crystal; space group; theory; result
Rb2VO(P2O7); P212121, No. 19; r2SCAN + spin-orbit coupling; spin magnetisation 0.06 T
Cu6MgO8; Fm-3m, No. 225; r²SCAN; "magnitude of e²qQ/h at the Mg site 1.33 MHz; highest NQR transition frequency for Mg 0.391 MHz; Vzz at the O nucleus -12.1 ×10²¹ V/m²; electric field gradient asymmetry η at the oxygen nucleus 0.22; magnitude of e²qQ/h at the O site 7.50 MHz; highest NQR transition frequency for O 2.23 MHz"